DFT results

Crystal; Case; Functional; Remark; Energy relative to the bulk monoclinic (P21/c) phase and free H2O at 0 K [meV per cation]
freestanding ZrO2 membrane with (010) faces and 6 cation layers, derived from the monoclinic P21/c polymorph; H2O uptake: 3 per 27 Å² per face; HSE06 on r²SCAN+rVV10 geometries; not checked against measurements; -107.7
freestanding Hf0.5Zr0.5O2 membrane with (100) faces and 6 cation layers, derived from the monoclinic P21/c polymorph; Hf planes alternating with Zr planes, H2O coverage: 3 per 27 Å² cell on each face; HSE06 on r²SCAN+rVV10 geometries; not checked against measurements; -72.1
freestanding HfO2 membrane with (100) faces and 6 cation layers, derived from the monoclinic P21/c polymorph; H2O uptake: 2 per 27 Å² per face; PBEsol on r²SCAN+rVV10 geometries; not checked against measurements; -64.4